First-principles data

compound	space group	theory	elastic Debye temperature [K]
Ti2CuGa	I4/mmm, no. 139	PBEsol	349.6